Simulation summary

barium strontium germanide BaSrGe (Pnma, No. 62), n-type carriers by r²SCAN+SOC (remark: The undoped crystal's own electrons and holes change the coefficient by 10 μV/K or more up to 10¹⁸ per cm³ at 300 K, up to 10¹⁹ at 600 K and up to 10¹⁹ at 900 K, and the second set's often at heavier doping and lower temperature too. Those values hang on the gap, and on giving electrons and holes the same relaxation time. r2SCAN usually makes a gap too narrow. HSE06 gives these bands a gap of 0.36 eV) -> Seebeck coefficient α for a doping density of 1e+18/cm³ at 900 K -60 uV/K, Seebeck coefficient α for a doping density of 1e+19/cm³ at 900 K -120 uV/K, Seebeck coefficient α for a doping density of 1e+20/cm³ at 900 K -136 uV/K, Seebeck coefficient α for a doping density of 1e+21/cm³ at 900 K -76 uV/K
strontium magnesium cobalt fluoride SrMgCoF6 (P-31c, No. 163) by HSE06 -> clamped-ion dielectric permittivity ε(∞) 2.03, RI 1.43, birefringence 0.014, reflectance in the transparent region below the gap 0.031, high-frequency polarizability α_∞ 7.70 Å³ per formula unit